First-principles data

Crystal, Symmetry, Theory, Remark, Result
MnPrB4, I4/mmm, DFT-r2SCAN, -, bulk modulus B_0 165 GPa
GaLuBaSe4, Pnma, r²SCAN+rVV10, -, atomic volume 31.4 Å3/atom
(111) GaIrRuZr surface, Pmmm, DFT-r2SCAN, -, surface energy per unit area 1.95 J/m^2
Zn3Rh3Ni2CoFe, R3m, DFT-r2SCAN, -, D_calc 9.71 g/cc; cohesive energy E_c 4.20 eV per atom; DOS(E_F) 0.526 per eV per atom
ZrCaO3, R3c, DFT-r2SCAN, -, calculated band-gap energy 4.98 eV
(13-1) SnLa3LiTe3 surface, Cc, r²SCAN+rVV10, may be polar, surface energy per unit area 0.74 J/m^2
Ir4Sb3Te5, R3, DFT-r2SCAN, -, net magnetic moment μ 0.00 μ_B/atom
CrSc3O6, R-3, r²SCANh, -, atomic volume 11.3 Å3/atom